Calculated properties

According to LAK, Al4B2N2AsP3 in P1 (remark: doubtful: it includes the strain energy of another functional's geometry) has an E_f of -0.59 eV/atom.

At the r2SCAN+SOC level, BaInAs in Pnma shows a mean density of states in a window of roughly ±0.4 eV centred on E_F of 0.192 states/eV per atom.